Simulation summary

With r2SCAN+U ΔSCF, scaled to measurement, we obtain for Sr3(BO3)2 (C2/m) (site: Sr1) a lowest Eu²⁺ 4f–5d absorption energy of 2.08 eV.